{"formula": "MgMn3Cl8", "sg": "R-3m, no. 166", "xc": "r2SCAN+U+rVV10", "Bader partial charge averaged over Mg sites [e]": 1.74, "Bader partial charge averaged over Mn sites [e]": 1.45, "Bader partial charge averaged over Cl sites [e]": -0.76}
{"formula": "LiMo3O4(PO4)3", "sg": "P-1, no. 2", "xc": "r2SCAN+U", "Bader partial charge averaged over Li sites [e]": 0.94, "Bader partial charge averaged over Mo sites [e]": 2.75, "Bader partial charge averaged over P sites [e]": 3.90, "Bader partial charge averaged over O sites [e]": -1.31}
{"formula": "Tm2ReB6", "sg": "Pbam", "xc": "r2SCAN meta-GGA", "Bader partial charge averaged over Tm sites [e]": 1.66, "Bader partial charge averaged over Re sites [e]": 0.23, "Bader partial charge averaged over B sites [e]": -0.59}
{"formula": "D019 Mn3Ge", "xc": "r2SCAN meta-GGA", "Bader partial charge averaged over Mn sites [e]": 0.28, "Bader partial charge averaged over Ge sites [e]": -0.84}
{"formula": "SrNiPdO4", "sg": "Imma", "xc": "r2SCAN+U", "Bader partial charge averaged over Sr sites [e]": 1.59, "Bader partial charge averaged over Ni sites [e]": 1.29, "Bader partial charge averaged over Pd sites [e]": 1.45, "Bader partial charge averaged over O sites [e]": -1.08}
{"formula": "YZn4", "sg": "I4/mmm, no. 139", "xc": "r2SCAN meta-GGA", "Bader partial charge averaged over Y sites [e]": 1.56, "Bader partial charge averaged over Zn sites [e]": -0.39}
{"formula": "Rb3BiPu2Se6", "sg": "C2/m, no. 12", "xc": "r2SCAN+rVV10", "Bader partial charge averaged over Rb sites [e]": 0.79, "Bader partial charge averaged over Bi sites [e]": 1.20, "Bader partial charge averaged over Pu sites [e]": 1.75, "Bader partial charge averaged over Se sites [e]": -1.17}
{"formula": "Hf6ON2", "sg": "P-31m", "xc": "r2SCAN meta-GGA", "Bader partial charge averaged over Hf sites [e]": 0.91, "Bader partial charge averaged over O sites [e]": -1.51, "Bader partial charge averaged over N sites [e]": -1.96}
{"formula": "MnCuAl2", "sg": "P4/mmm, no. 123", "xc": "r2SCAN meta-GGA", "Bader partial charge averaged over Mn sites [e]": -0.58, "Bader partial charge averaged over Cu sites [e]": -1.25, "Bader partial charge averaged over Al sites [e]": 0.91}
{"formula": "Zr2Ru", "sg": "P4/mmm, no. 123", "xc": "r2SCAN meta-GGA", "Bader partial charge averaged over Zr sites [e]": 0.82, "Bader partial charge averaged over Ru sites [e]": -1.65}
{"formula": "beta-SrSi2", "sg": "I41/amd", "xc": "r2SCAN meta-GGA", "Bader partial charge averaged over Sr sites [e]": 1.34, "Bader partial charge averaged over Si sites [e]": -0.67}
{"formula": "MgAu2Sb", "sg": "P4/mmm", "xc": "r2SCAN meta-GGA", "Bader partial charge averaged over Mg sites [e]": 1.65, "Bader partial charge averaged over Au sites [e]": -0.82, "Bader partial charge averaged over Sb sites [e]": -0.01}